Within PBEsol+DMFT, the (0 1 0) surface of Fe-Al compound FeAl (Imma) (8.0 Å thick) is found to have a max. long-lived d moment (PM state) of 2.025 μB and a maximum instantaneous local moment of a d shell of 2.424 μB.
Zn2CdSTeSe (I212121) was studied in GGA-PBEsol, where its volume equals 22 A^3/atom.